Computed values

| formula | space group | case | theory | modulus of rigidity [GPa] | modulus of elasticity in tension [GPa] |
|---|---|---|---|---|---|
| V2MoSnH | Ama2 | - | DFT-r2SCAN | 99 | 254 |
| Cr3GeC | Cmcm | - | DFT-r2SCAN | 94 | 230 |
| SrPt2Si2 | P4/nmm | non-spin-polarized | DFT-r2SCAN | 42 | 114 |
| Na2BeP | P4/nmm | - | DFT-r2SCAN | 15.7 | 37.8 |